Computed values

Crystal  Space group  Case  Method  Remark  Result
CaZnIn₅  P4/mmm, tetragonal  Hf_{Ca}, 1/4 substitution  HISS  -  density of states within about 0.4 eV of the Fermi level 0.319 states/eV per atom
Sn₂S₃Se  P3m1, trigonal  Sb_{Sn} (next to 6 S), 1/8 substitution  r2SCAN+rVV10  doubtful: it includes the strain energy of another functional's geometry  substitution energy 1.23 eV
PbCdSn₂Se₄  Pm, monoclinic  V_{Sn} (q = 0) (site 2 of 2), pure-element reservoirs, 32-atom supercell  rVV10  -  formation energy 1.26 eV
Fe₄CoGa₂  R3̄m, rhombohedral  Os_{Fe} (next to 3 Co, 7 Fe and 4 Ga), 1/16 substitution  r2SCAN  doubtful  net spin moment of the cell 44.03 μB
Ni₇Al₃  C2/m, monoclinic  (010) surface, 5.4 Å thin film  r2SCAN  -  mean distance to the nearest neighbour 2.373 Å; distance between the film's outermost nuclei 4.658 Å; shortest distance between two atoms 2.265 Å
NbMo₂Se₄Te₂  -  Cr_{Mo} (next to 6 Se) in a sheet, 1/6 substitution  LDA  doubtful: the cells may differ in a second way, such as a distortion that only some of them made, so their differences needn't come from the stated change  density of states within about 0.4 eV of the Fermi level 0.551 states/eV per atom
ZnC  P3̄m1, trigonal  Si_{C}, 1/18 substitution  LDA  -  density of states within about 0.4 eV of the Fermi level 0.162 states/eV per atom
TiMoAl4  Imma  (110) surface, 8.2 Å film  HSE06  -  density of states within about 0.2 eV of the Fermi level 0.326 states/eV per atom; spin polarisation near the Fermi level -9.02 %; largest spin moment on one atom 1.264 μB
Hf₄C₂SbAs  P6̄m2, hexagonal  (112̄0) surface, 8.4 Å thin film  MVS  -  work function 3.93 eV
MgTiN2  R-3m  (11-20) surface, 7.5 Å film  PBEsol  -  calculated smallest direct gap 0.516 eV
Hf₅TaFe₄  P4/mmm, tetragonal  -  BEEF-vdW  doubtful: it includes the strain energy of another functional's geometry  formation energy -0.22 eV per atom
L21 NbCo₂Ga  -  -  PBEsol  -  density of states within about 0.4 eV of the Fermi level 0.507 states/eV per atom; spin polarisation near the Fermi level 9.74 %; largest spin moment on one atom 1.011 μB